DFT results

[DFT-LDA] orthorhombic KRbAsOF5 (Imm2, No. 44): calculated bandgap energy = 2.74 eV
[r2SCAN meta-GGA] trigonal Al4N2PAs (11-20) surface (P3m1, No. 156), 3.5 Å film: calculated bandgap energy = 2.95 eV
[HSE06 hybrid DFT] monoclinic Sn3Ge2SiC2 (Pm, No. 6): calculated bandgap energy = 0.00 eV
[HISS] monoclinic PdNiGe2 (0 1 0) surface (P21/m, No. 11), 7.0 Å film: calculated bandgap energy = 0.00 eV